Calculated properties

| Crystal | Space group | Theory | Remark | Unit cell dimension a [Å] | Lattice parameter c [Å] | Density [g cm⁻³] | Average nearest-neighbour interatomic distance [Å] | Mean V–neighbor distance (12 nearest neighbors) [Å] |
|---|---|---|---|---|---|---|---|---|
| VCo$_2$Ni | No. 166 | r²SCAN | doubtful | 4.984 | 18.21 | 8.678 | 2.436 | 2.496 |